First-principles data

hexagonal Pb3Ag2 (space group P63/mmc, hexagonal) / DFT-PBEsol / density of states within about 0.2 eV of the Fermi energy: 0.468 states/eV per atom
tetragonal Fe2TiScC (space group P4/mmm, tetragonal), on the lattice of ScMnFe2C / OFR2 / density of states within about 0.2 eV of the Fermi energy: 0.820 states/eV per atom / largest local spin magnetic moment μ_spin: 0.011 Bohr magnetons
Hf4AgIn3 (space group I4/mmm) / vdW-DF-cx / density of states within about 0.2 eV of the Fermi energy: 0.773 states/eV per atom
tetragonal WGe2 (tungsten digermanide) (space group I4/mmm, tetragonal), +3.6% biaxial strain in the (001) plane / DFT-HSE06 / density of states within about 0.2 eV of the Fermi energy: 0.084 states/eV per atom / strain energy E_s: 50.16 meV atom⁻¹ / average in-plane stress (tensile positive): 14.01 GPa
orthorhombic ordered Hf0.5Ti0.5NiSi (space group Amm2, orthorhombic), +3% biaxial strain in the (001) plane / optB86b-vdW (remark: doubtful: the average over energy may be far from the value at the Fermi level itself, and can even change the other way) / density of states within about 0.2 eV of the Fermi energy: 0.653 states/eV per atom
MnPd3Ni4 (space group I4/mmm) / optB88-vdW / density of states within about 0.2 eV of the Fermi energy: 1.268 states/eV per atom / DOS spin polarization near E_F: -33.99 % / largest local spin magnetic moment μ_spin: 3.417 Bohr magnetons
hexagonal PdZr3Hf3Sb2 (space group P-62m, hexagonal), +4.5% biaxial strain in the (0001) plane / DFT-HSE06 / density of states within about 0.2 eV of the Fermi energy: 0.360 states/eV per atom
Cd2LaPt (space group Cmcm) / r²SCAN+SOC / density of states within about 0.2 eV of the Fermi energy: 0.398 states/eV per atom
monoclinic TaPtSe4 (space group C2/m, monoclinic) / rev-vdW-DF2 / density of states within about 0.2 eV of the Fermi energy: 0.551 states/eV per atom
tetragonal NiRh8 (space group I4/mmm, tetragonal) / DFT-PBEsol / density of states within about 0.2 eV of the Fermi energy: 1.522 states/eV per atom
MoPdPt (space group Cmmm) / HISS / density of states within about 0.2 eV of the Fermi energy: 0.561 states/eV per atom / polycrystalline shear modulus in the Voigt-Reuss-Hill approximation: 118.8 GPa / Young's modulus E in the Hill approximation: 309.2 GPa / isotropic Poisson ratio (VRH): 0.302 / polycrystalline longitudinal sound velocity: 5.298 km/s / shear sound speed (polycrystalline): 2.823 km/s
Al3Mo2Cu (space group P4/mmm), +1% biaxial strain in the (001) plane / TASK / density of states within about 0.2 eV of the Fermi energy: 0.458 states/eV per atom
trigonal In2AgAu (space group P3m1, trigonal), at 2 GPa / TPSS / density of states within about 0.2 eV of the Fermi energy: 0.340 states/eV per atom
hexagonal CdAuLa2Si2 (space group P-6m2, hexagonal), on the lattice of La2AuZnSi2 / DFT-HSE06 / density of states within about 0.2 eV of the Fermi energy: 0.552 states/eV per atom
tetragonal AgMo4 (space group I4/m, tetragonal) / DFT-PBEsol / density of states within about 0.2 eV of the Fermi energy: 0.921 states/eV per atom / polycrystalline shear modulus in the Voigt-Reuss-Hill approximation: 69.61 GPa / Young's modulus E in the Hill approximation: 190.1 GPa / single-crystal elastic constant C11: 327.2 GPa / single-crystal elastic constant C12: 168.1 GPa / single-crystal elastic constant C13: 195.1 GPa
monoclinic Zn2Ni4Hf3 (space group C2/m, monoclinic) / AM05 / density of states within about 0.2 eV of the Fermi energy: 0.679 states/eV per atom